First-principles data

| compound | case | functional | remark | ¹⁷O quadrupolar coupling constant C_Q [MHz] | electric field gradient asymmetry parameter |
|---|---|---|---|---|---|
| low-density a-InGaZnO$_4$ (ρ = 4.75 g/cm³) | O atom (bonded to 1 In, 1 Ga and 1 Zn; 2.90 Å from the defect) at an O vacancy holding one H (charge +1; as H on metal; the missing O was bonded to 2 In, 1 Ga and 1 Zn; nearest metals Ga at 2.0 Å, In at 2.0 Å, In at 2.5 Å, Zn at 2.8 Å and Zn at 3.5 Å) | DFT (r2SCAN) | such values missed their lab check; a learned potential made the glass | 6.43 | 0.32 |